Computed values

- Ca4 Nd1 O5 (space group I4/m, No. 87): r²SCAN difference in reflectivity between polarization directions at a wavelength of 633 nm 44 points, mean interband contribution to Im ε between 800 and 2500 nm 0.8, average 700–1350 nm optical absorption per particle volume for a small spherical nanoparticle in water 45.6 μm² per μm³, average 400–700 nm optical absorption per particle volume for a small spherical nanoparticle in water 4.5 μm² per μm³
- Al1 Mo2 Tc3 W1 (space group P4/mmm, No. 123): GGA-PBEsol K$_0$ 272 GPa
- C10 Cs6 K4 Pd3 Pt2 (space group P1, No. 1): r²SCAN rigidity modulus 13 GPa, tensile modulus 35 GPa
- Ni11 O12 (space group P3$_1$12, No. 151): r²SCAN+U cell volume per atom 9.3 Å^3/atom